When the gas-phase dissociation HfO(OH)⁺ → Hf(OH) + O⁺ is calculated with ωB97M-V//ωB97X-D3(BJ) (remark: not checked against measurements), the 0 K dissociation energy is 13.73 eV.

When the gas-phase dissociation InMe3(PMe3)⁺ → InMe2(PMe3)⁺ + CH3 is calculated with ωB97M-V//ωB97X-D3(BJ) (remark: not checked against measurements), the 0 K dissociation energy is 0.39 eV.

When gas-phase elimination of an atomic chlorine anion from ZrFCl<sub>3</sub>⁻ to leave ZrFCl<sub>2</sub> is calculated with ωB97M-V//ωB97X-D3(BJ) (remark: not checked against measurements), the 0 K dissociation energy is 2.78 eV.

We ran ωB97M-V//ωB97X-D3(BJ) on the gas-phase dissociation InMe2(OiPr)⁻ → InMe(OiPr)⁻ + CH3 (remark: not checked against measurements) and found that its 0 K dissociation energy is 1.42 eV.

When the gas-phase dissociation V(O)H⁺ → VH + O⁺ is calculated with ωB97M-V//ωB97X-D3(BJ) (remark: not checked against measurements), the 0 K dissociation energy is 11.71 eV.

When gas-phase elimination of an atomic bromine anion from IrOBr⁻ to leave IrO is calculated with ωB97M-V//ωB97X-D3(BJ) (remark: not checked against measurements; unsure, as CCSD(T) disagrees; a ground state's spin is unsure), the 0 K dissociation energy is 2.81 eV.

We ran ωB97M-V//ωB97X-D3(BJ) on the gas-phase dissociation Ti(NHMe)4⁺ → Ti(NHMe)3 + NHMe⁺ (rearranged) (remark: not checked against measurements) and found that its 0 K dissociation energy is 2.06 eV.

We ran ωB97M-V//ωB97X-D3(BJ) on the gas-phase dissociation CH2=CHCN⁻ → C2H3 + CN⁻ (parent molecule: acrylonitrile) (remark: not checked against measurements; more diffuse functions might bind the anion more; the ion is at best metastable; a dipole-bound anion wouldn't show in this basis) and found that its 0 K dissociation energy is 1.70 eV.

We ran ωB97M-V//ωB97X-D3(BJ) on the gas-phase dissociation InH3(NMe3)⁻ (in loosely held pieces) → InH2(NMe3)⁻ + H (remark: not checked against measurements; the ion is at best metastable; a dipole-bound anion wouldn't show in this basis) and found that its 0 K dissociation energy is 2.08 eV.

We ran ωB97M-V//ωB97X-D3(BJ) on the gas-phase dissociation Zr(OtBu)⁺ → Zr + OtBu⁺ (rearranged) (remark: not checked against measurements; an atom's spin-orbit lowering may be too small) and found that its 0 K dissociation energy is 4.85 eV.

We ran ωB97M-V//ωB97X-D3(BJ) on the gas-phase dissociation Rh(dmae)2⁺ → Rh(dmae)⁺ + dmae (dmae: 2-dimethylaminoethoxo) (remark: not checked against measurements) and found that its 0 K dissociation energy is 4.61 eV.

We ran ωB97M-V//ωB97X-D3(BJ) on the gas-phase dissociation MoS2⁻ → MoS⁻ + S (remark: not checked against measurements) and found that its 0 K dissociation energy is 5.61 eV.

When SO<sub>2</sub>F⁺ → SOF⁺ + O (gas phase) is calculated with ωB97M-V//ωB97X-D3(BJ) (remark: not checked against measurements), the 0 K dissociation energy is 2.70 eV.

When gas-phase fragmentation of the Si<sub>2</sub>H<sub>5</sub>Cl⁻ anion to SiH<sub>2</sub>Cl⁻ and neutral SiH<sub>3</sub> (parent molecule: chlorodisilane) is calculated with ωB97M-V//ωB97X-D3(BJ) (remark: not checked against measurements), the 0 K dissociation energy is 1.50 eV.

When the gas-phase dissociation Ru(cod)(CO)⁻ → Ru(CO)⁻ + cod (cod: 1,5-cyclooctadiene) is calculated with ωB97M-V//ωB97X-D3(BJ) (remark: not checked against measurements), the 0 K dissociation energy is 2.39 eV.

We ran ωB97M-V//ωB97X-D3(BJ) on ReO<sub>3</sub>F⁻(g) → ReO<sub>3</sub>⁻(g) + F(g) (remark: not checked against measurements) and found that its 0 K dissociation energy is 3.67 eV.

When the gas-phase dissociation RuCpCl(CO)2⁺ → RuCpCl(CO)⁺ + CO is calculated with ωB97M-V//ωB97X-D3(BJ) (remark: not checked against measurements), the 0 K dissociation energy is 1.38 eV.

When the gas-phase dissociation SnH(OMe)3⁻ → SnH(OMe)2⁻ + OCH3 is calculated with ωB97M-V//ωB97X-D3(BJ) (remark: not checked against measurements), the 0 K dissociation energy is 1.33 eV.

We ran ωB97M-V//ωB97X-D3(BJ) on the Pt(CO)<sub>2</sub>⁺ + PF<sub>3</sub> dissociation channel of isolated Pt(CO)<sub>2</sub>(PF<sub>3</sub>)⁺ (remark: not checked against measurements; far from the other functionals) and found that its 0 K dissociation energy is 1.44 eV.

When CuCl(CO)⁺ → Cu(CO)⁺ + Cl (gas phase) is calculated with ωB97M-V//ωB97X-D3(BJ) (remark: not checked against measurements), the 0 K dissociation energy is 1.49 eV.

When the gas-phase dissociation Rh(Me-amd)(CO)2⁺ → Rh(CO)2 + Me-amd⁺ (rearranged) (Me-amd: N,N'-dimethylacetamidinato) is calculated with ωB97M-V//ωB97X-D3(BJ) (remark: not checked against measurements), the 0 K dissociation energy is 4.82 eV.

We ran ωB97M-V//ωB97X-D3(BJ) on the gas-phase dissociation RuF2⁻ → RuF⁻ + F (remark: not checked against measurements) and found that its 0 K dissociation energy is 5.93 eV.

We ran ωB97M-V//ωB97X-D3(BJ) on the gas-phase dissociation Si(NEt2)⁺ → Si + NEt2⁺ (rearranged) (remark: not checked against measurements) and found that its 0 K dissociation energy is 3.08 eV.

When TaHCl⁺ → H⁺ + TaCl in the gas phase is calculated with ωB97M-V//ωB97X-D3(BJ) (remark: not checked against measurements; includes a large, rough spin-orbit shift; a ground state's spin is unsure), the 0 K dissociation energy is 8.78 eV.

We ran ωB97M-V//ωB97X-D3(BJ) on the gas-phase dissociation nPrSH⁻ (in loosely held pieces) → CH2CH2SH + CH3⁻ (parent molecule: 1-propanethiol) (remark: not checked against measurements; the ion is at best metastable) and found that its 0 K dissociation energy is 3.05 eV.

When TiClBr<sub>2</sub>⁺ → Cl⁺ + TiBr<sub>2</sub> in the gas phase is calculated with ωB97M-V//ωB97X-D3(BJ) (remark: not checked against measurements; unsure, as CCSD(T) disagrees), the 0 K dissociation energy is 8.28 eV.

We ran ωB97M-V//ωB97X-D3(BJ) on the gas-phase dissociation SnH3(iPr)⁺ (in loosely held pieces) → SnH2(iPr) + H⁺ (remark: not checked against measurements) and found that its 0 K dissociation energy is 8.32 eV.

We ran ωB97M-V//ωB97X-D3(BJ) on WFCl<sub>5</sub>⁺ → WCl<sub>5</sub>⁺ + F (gas phase) (remark: not checked against measurements) and found that its 0 K dissociation energy is 2.12 eV.

When the gas-phase dissociation WOCl4(NHMe2)⁻ → WCl4(NHMe2)⁻ + O is calculated with ωB97M-V//ωB97X-D3(BJ) (remark: not checked against measurements), the 0 K dissociation energy is 6.86 eV.

We ran ωB97M-V//ωB97X-D3(BJ) on the gas-phase dissociation Mo(CO)4(SMe2)⁺ → Mo(CO)4 + Me2S⁺ (remark: not checked against measurements; far from the other functionals) and found that its 0 K dissociation energy is 2.93 eV.

When gas-phase elimination of an atomic fluorine anion from SF<sub>3</sub>Cl⁻ to leave SF<sub>2</sub>Cl is calculated with ωB97M-V//ωB97X-D3(BJ) (remark: not checked against measurements), the 0 K dissociation energy is 2.70 eV.

We ran ωB97M-V//ωB97X-D3(BJ) on the gas-phase dissociation Hf(NMe2)2(OiPr)⁻ → Hf(NMe2)(OiPr)⁻ + NMe2 (remark: not checked against measurements) and found that its 0 K dissociation energy is 3.81 eV.